First-principles data

Crystal  Symmetry  Theory  Result
Ca8 Cr3 N8  C2/m, #12  r2SCAN  mean Bader basin volume (Ca) 13.3 Å³; mean Bader basin volume (Cr) 19.4 Å³; mean Bader basin volume (N) 17.7 Å³
Mn1 Sn1 Zr1  P6_3/mmc, #194  r2SCAN  mean Bader basin volume (Zr) 16.7 Å³; mean Bader basin volume (Mn) 15.9 Å³; mean Bader basin volume (Sn) 26.2 Å³
C5H5BrCuN3O2  P2_1/c, #14  r²SCAN+rVV10  mean Bader basin volume (Cu) 13.2 Å³; mean Bader basin volume (C) 9.0 Å³; mean Bader basin volume (O) 17.3 Å³; mean Bader basin volume (N) 12.2 Å³; mean Bader basin volume (H) 4.8 Å³; mean Bader basin volume (Br) 32.8 Å³
Ca2 O6 Sc1 V1  P2_1/c, #14  r2SCAN  mean Bader basin volume (Ca) 11.4 Å³; mean Bader basin volume (Sc) 8.1 Å³; mean Bader basin volume (V) 6.1 Å³; mean Bader basin volume (O) 12.8 Å³
Y6 Zn23  Fm-3m, #225  r2SCAN  mean Bader basin volume (Y) 17.4 Å³; mean Bader basin volume (Zn) 16.8 Å³
B1 Cu1 Mg1 Rh2  P4/mmm, #123  r2SCAN  mean Bader basin volume (Mg) 5.7 Å³; mean Bader basin volume (Rh) 19.7 Å³; mean Bader basin volume (Cu) 13.2 Å³; mean Bader basin volume (B) 6.7 Å³
Mg2Pt3Cu2  Cmmm  r2SCAN  mean Bader basin volume (Mg) 5.2 Å³; mean Bader basin volume (Pt) 22.8 Å³; mean Bader basin volume (Cu) 11.2 Å³
Bi25 Fe1 O39  P1, #1  r²SCAN+U  mean Bader basin volume (Bi) 20.2 Å³; mean Bader basin volume (Fe) 9.3 Å³; mean Bader basin volume (O) 14.4 Å³
Ba2 F8 Zr1  Pnma, #62  r2SCAN  mean Bader basin volume (Ba) 22.8 Å³; mean Bader basin volume (Zr) 9.2 Å³; mean Bader basin volume (F) 13.4 Å³
Ti4Nb5In2  C2/m  r2SCAN  mean Bader basin volume (Ti) 12.9 Å³; mean Bader basin volume (Nb) 20.3 Å³; mean Bader basin volume (In) 23.5 Å³
Pd4Cu7Ag  P-1  r2SCAN  mean Bader basin volume (Pd) 15.6 Å³; mean Bader basin volume (Cu) 11.5 Å³; mean Bader basin volume (Ag) 14.9 Å³
Au4 Sr3  R-3, #148  r2SCAN  mean Bader basin volume (Sr) 19.0 Å³; mean Bader basin volume (Au) 32.7 Å³